Calculated properties

compound & symmetry & case & method & remark & result \\
\hline
the gas-phase dissociative ionization e⁻ + Te(NH2)(NHtBu) → Te(NHtBu) + NH2⁺ + 2 e⁻ & - & - & CCSD(T)//ωB97X-D3(BJ) & not checked against measurements & E$_{th}$ (thermochemical, 0 K) 13.39 eV \\
α-GaN & - & complex of an Al substitutional on Ga and a Si substitutional on Ga, charge +1, Cs symmetry, local vibrational mode: the 9th highest of 9 found about its light atoms, in a phonon gap & r2SCAN & its lab check passed, but had no case like this; further local modes may be missing & mode frequency (harmonic) 387 cm-1; harmonic vibrational frequency with silicon-30 substituted for the defect's silicon-28 atom 384 cm-1 \\
Mn interstitial in a-InGaZnO$_{4}$ & - & charge state +3, E$_{F}$ at midgap, averaged over the lowest-energy site of each cell & r2SCAN+rVV10 on r2SCAN geometries & not checked against measurements; a learned potential made the glass & incorporation energy with respect to bulk Mn -4.16 eV; solution energy relative to a free manganese atom -7.62 eV \\
Ge at the Σ7 (0001) twist GB in hcp Ru & - & solute on the Ru site 3.2 Å away from the interface plane, boundary area of 1.33 nm² per solute atom & r2SCAN & this method missed its lab check & solute binding energy relative to a substitutional site in bulk Ru, negative if bound 0.11 eV \\
hexagonal La2O3 & P-3m1 & Sr on La's site next to Y on La's site, charge -1 & r2SCAN & - & net Bader charge of one oxygen atom located 1.3 Å from the centre of the defect -1.40 e; net Bader charge of one oxygen atom located 1.9 Å from the centre of the defect -1.46 e; net Bader charge of one oxygen atom located 3.0 Å from the centre of the defect -1.39 e; 2-atom average of the O net atomic charge (Bader) at 3.1 Å from the defect center -1.38 e; net Bader charge of one oxygen atom located 3.2 Å from the centre of the defect -1.38 e; net Bader charge of one lanthanum atom located 3.2 Å from the centre of the defect 2.09 e \\
aqueous [Co(C3H4N2)2(H2O)4]³⁺ & - & octahedral, singlet, ligand bound by 2 ring N, protonated at ring N ×2; ligand, in any protonation state: pyrazole & ωB97M-V/SMD//B3LYP-D4 with 12 explicit outer waters & - & total charge on the outer waters from IAO population analysis 0.78 e \\
ZrO$_{2}$ (polar orthorhombic, No. 29) doped with La and V on 9.38% and 9.38% of the cation sites respectively & - & cell relaxed to zero stress, single Zr$_{26}$La$_{3}$V$_{3}$O$_{64}$ SQS, lowest-energy polarization inversion path found with no imposed uniformity, 32 f.u. & LDA & not checked against measurements; the polar phase is strongly distorted & transition-state energy for polarization switching, relative to the initial polar state 18.1 meV per formula unit \\
hafnon (HfSiO$_{4}$) & - & complex of a B substitutional on Si and a F substitutional on O, spin-1/2 center with charge -1, near-Cs symmetry & HSE06 & this charge is never the stable one & summed spin population Σρ(B) 0.41 electrons; summed spin population Σρ(F) 0.00 electrons; summed spin population Σρ(Hf) 0.10 electrons; summed spin population Σρ(O) 0.33 electrons; summed spin population Σρ(Si) 0.16 electrons \\
outward diffusion of B at the TiN(100) surface & - & 1.4 at./nm² of B, subsurface-to-surface migration between the most stable sites, starting depth up to 2.15 Å & RPBE + harmonic transition-state theory on rescaled rev-vdW-DF2 geometries and vibrations & not checked against measurements; magnetic, but relaxed without spin; the highest saddle may be that of a move along the surface; the saddle leads to a state with a displaced host atom & log₁₀[k(200 °C)/s⁻¹] 10.2; log₁₀[k(300 °C)/s⁻¹] 10.7; log₁₀[k(400 °C)/s⁻¹] 11.1 \\
layered hexagonal GaN co-doped with 4.17 cat% Sr and 4.17 cat% Hf, held flat & - & no applied stress, one SQS realization with cell contents Ga$_{44}$Sr$_{2}$Hf$_{2}$N$_{48}$ & r2SCAN & not checked against measurements & ΔE relative to wurtzite 436.0 meV per formula unit \\
o-HfO$_{2}$ & Pca2$_{1}$ & complex of a Sc substitutional on Hf and a Ta substitutional on Hf, ground-state configuration in each charge state & r2SCAN & not checked against measurements & relaxation volume of the defect with charge +1, electron chemical potential at the VBM -2.6 Å^3; ΔV$_{rel}$ (q = +1, E$_{F}$ = E$_{C}$) -0.8 Å^3 \\
bare Co(0001) & - & reaction SiHMe3 → SiMe3* + H* (dissociative adsorption), 0.84 nm² cell & r2SCAN+rVV10 & not checked against measurements & reaction energy with the separated reactants as the zero of energy, to the product -1.55 eV; energy change from the separated reactants to the product, at the best site located -1.63 eV \\
COOH adsorbed on (321)-oriented Mo precovered with ethylbenzene at 1.2 × 10¹⁴ molecules/cm² & - & 1.67 nm² cell, PhEt: ethylbenzene & rev-vdW-DF2 & this method missed its lab check on clean surfaces & E$_{form}$ (ref. H$_{2}$O(g), CH$_{4}$(g), H$_{2}$(g)) 0.31 eV \\
vacuum-separated Hf$_{0.5}$Zr$_{0.5}$O$_{2}$ (001) slab containing 8 cation planes and constructed from the tetragonal structure (space group P42/nmc) & - & indices based on a 3.6 × 3.6 × 5.2 Å unit cell, layered Hf/Zr ordering, 2 adsorbed H$_{2}$O per face, 26 Å² surface cell & LDA on r2SCAN+rVV10 geometries & the same calculation in r2SCAN+rVV10 missed its lab check; it may have no barrier to the lower form; only metastable & E$_{surf}$ (mean of both faces, relative to the crystal and free H2O at 0 K) -0.50 J/m²; E$_{ads}$ per H$_{2}$O on the clean slab (negative if exothermic) -1.767 eV \\
NiSi (nickel silicide) & Pnma & defect pair formed by two off-centre O-on-Ni substitutionals, MnP type structure, 96-site supercell, 2.24 Å apart, on lattice sites 3.85 Å apart, sharing 2 host neighbours, each O beside 3 Si & PBEsol on rescaled r2SCAN geometries & not checked against measurements; may include binding to the vacancy beside O & binding energy E$_{b}$ (positive values indicate an attractive interaction) 0.474 eV \\
amorphous Ga2O3 & - & O atom (neighbours Ga at 1.87 Å (which has 4 O), Ga at 1.88 Å (5 O), Ga at 1.99 Å (4 O); 2.6 Å from the defect) at an O vacancy holding one H (charge 0; as H on metal; the missing O was bonded to 3 Ga; nearest metals Ga at 1.5 Å, Ga at 1.7 Å, Ga at 2.7 Å, Ga at 2.8 Å and Ga at 3.4 Å) & LAK on r2SCAN geometries & a learned potential made the glass; this form is never the stable one in HSE06 & site-projected s spin magnetisation (PAW sphere) 0.008 electrons; p-orbital spin population in the atom's PAW sphere 0.041 electrons \\